Calculated properties

Crystal; Space group; Method; Computed Eg [eV]
MnLi₃₁O₈SCl₁₅; P4mm, #99; HSE06 hybrid DFT; 4.50
K₂SbH; P3₁, #144; r2SCAN+rVV10; 1.62